Simulation summary

Crystal	Case	Theory	Remark	Net s spin on the atom (in its PAW sphere) [electrons]	Net p spin on the atom (in its PAW sphere) [electrons]	Net d spin on the atom (in its PAW sphere) [electrons]
amorphous InGaZnO4 (cooled at 3 K/ps)	In atom (neighbours O at 2.07, 2.19, 2.22, 2.29 and 2.38 Å; nearest metal Ga at 2.84 Å; 1.95 Å from the defect) with the most spin in its sphere at an O vacancy (charge +1; the missing O was bonded to 1 In, 1 Ga and 1 Zn; nearest metals Ga at 1.6 Å, Zn at 1.8 Å, In at 2.0 Å, Zn at 3.4 Å and In at 3.4 Å)	HSE06 on r2SCAN geometries	a learned potential made the glass; this form is never the stable one in HSE06	0.092	0.051	0.010